{"formula": "NbW7", "sg": "P4/mmm", "case": "Hf substituting for Nb, 1 in 4", "xc": "optB88-vdW", "remark": "doubtful: it includes the strain energy of another functional's geometry", "substitution energy E_sub [eV]": 0.08}
{"formula": "In2Zn3Se6", "sg": "R3", "case": "S on the Se site (S_Se) (site 1 of 4), 1 out of 18", "xc": "hybrid DFT (HSE06)", "remark": "doubtful: it includes the strain energy of another functional's geometry", "substitution energy E_sub [eV]": -0.01}
{"formula": "InHg2AgS4", "sg": "Cm", "case": "Sb on the Hg site (Sb_Hg) (site 1 of 2), 1 out of 8", "xc": "DFT (r2SCAN)", "substitution energy E_sub [eV]": 1.03}
{"formula": "alpha-HgS", "case": "Sn on the S site (Sn_S), 1 out of 12", "xc": "HSE06+D3(BJ)", "substitution energy E_sub [eV]": 2.15}
{"formula": "L12 TaRh3", "sg": "Pm-3m", "case": "Sn substituting for Ta, 1 in 8", "xc": "OFR2", "remark": "doubtful: it includes the strain energy of another functional's geometry", "substitution energy E_sub [eV]": 1.24}
{"formula": "Si7C3", "sg": "Cm", "case": "Al substituting for Si (site 4 of 7), 1 in 21", "xc": "DFT (LDA)", "remark": "doubtful: it includes the strain energy of another functional's geometry", "substitution energy E_sub [eV]": -0.27}
{"formula": "B2 AlIr", "case": "Au on the Ir site (Au_Ir), 1 out of 16", "xc": "hybrid DFT (HSE06)", "substitution energy E_sub [eV]": 2.91}
{"formula": "HgTi2Cl4", "sg": "P-1", "case": "Br on the Cl site (Br_Cl) (site 2 of 2), 1 out of 16", "xc": "r2SCAN+D3(BJ)", "substitution energy E_sub [eV]": 0.56}